DFT results

anatase-phase TiO2 with 2 Gd substituted for Ti and 1 O atom removed in a cell of 12 formula units, lowest-energy config. found, stress = 0, SG P1, ideal anatase axes, a ≤ b, single domain, const. strain, T = 0 K by LDA (remark: the same calculation in r2SCAN+rVV10 missed its lab check; the anatase cell is partly reconstructed) -> lowest principal static dielectric constant 22.5, middle eigenvalue of ε_static 24.5, largest principal static dielectric constant 31.9
the Al vacancy on Al/V-terminated D022 Al3V(112), ideal cut by RPBE (remark: the same calculation in r2SCAN missed its lab check on pure metals' adatoms; its lowest form is V vacancy plus V on Al's site; uses lower magnetic states in which it wasn't relaxed; this ideal face wouldn't be stable in equilibrium) -> migration barrier along [11-1] 1.39 eV, Q∥ (E_f + Em) for diffusion parallel to [11-1], stoichiometric crystal at 300 °C 2.53 eV, migration barrier along [11-1] relative to the lowest metastable state on the path 1.00 eV, Em (⊥ [11-1]) 1.09 eV, Arrhenius activation energy for diffusion (formation + migration) at right angles to [11-1], stoichiometric material at 300 °C 2.24 eV, ΔE_mig (⊥ [11-1], relative to lowest metastable state on path) 0.71 eV